{"formula": "pyrite-type SnO2", "case": "(001) surface plane, 7.7-Å-thick slab", "observed": "SnO2 (P42/mnm): ionisation energy 8.6 eV", "xc": "RPBE", "ionization potential [eV]": 7.05}
{"formula": "orthorhombic Fe3Co3IrIn", "sg": "Pmmm, orthorhombic", "xc": "DFT (r2SCAN)", "density of states within about 0.4 eV of the Fermi level [states/eV per atom]": 0.312, "spin polarisation near the Fermi level [%]": -5.26, "largest spin moment on one atom [μB]": 3.172}
{"formula": "Ge3SSeTe", "sg": "P3m1", "case": "(11-20) surface, 7.9 Å film", "xc": "DFT-LDA", "remark": "doubtful: it includes the strain energy of another functional's geometry", "surface energy [J/m²]": 0.41}
{"formula": "tetragonal LaSi2NbO8", "sg": "I-4m2, tetragonal", "case": "In incorporated on the Si sublattice (In_Si) (site 2 of 2), substitution level 1/6", "xc": "DFT (PBE)", "remark": "doubtful", "net spin moment of the cell [μB]": 0.333, "largest spin moment on one atom [μB]": 0.108}